Zr$_{4}$Mg$_{3}$ (No. 176), (0001)-oriented surface, 12.4 Å thin film | mBEEF (remark: doubtful: it includes the strain energy of another functional's geometry) | γ$_{surf}$ 1.3 J/m^2
Zn$_{4}$AuHf (No. 191), (11$\bar{2}$0)-oriented surface, 8.6 Å thin film | HSE (remark: doubtful: it includes the strain energy of another functional's geometry) | γ$_{surf}$ 1.3 J/m^2
PdScMg$_{2}$ (No. 216), (110)-oriented surface, 4.7 Å thin film | r²SCAN+rVV10 (remark: doubtful: it includes the strain energy of another functional's geometry) | γ$_{surf}$ 1.1 J/m^2
IrHf$_{4}$As (No. 124), (101)-oriented surface, 4.2 Å thin film | PET-OMat-S (machine-learned potential) | γ$_{surf}$ 1.6 J/m^2
Cu$_{2}$PdY$_{3}$ (No. 123), (110)-oriented surface, 4.9 Å thin film | HISS (remark: doubtful: it includes the strain energy of another functional's geometry) | γ$_{surf}$ 1.0 J/m^2
GaRh$_{2}$CaGe (No. 129), (100)-oriented surface, 4.1 Å thin film | vdW-DF (remark: doubtful: it includes the strain energy of another functional's geometry) | γ$_{surf}$ 1.1 J/m^2
IrV$_{3}$Zr$_{2}$ (No. 194), (10$\bar{1}$0)-oriented surface, 13.3 Å thin film | PET-OMAD-S (machine-learned potential) | γ$_{surf}$ 2.2 J/m^2
TiMn$_{2}$S$_{4}$ (No. 12), (010)-oriented surface, 8.2 Å thin film | SevenNet-l3i5 (machine-learned potential) | γ$_{surf}$ 0.4 J/m^2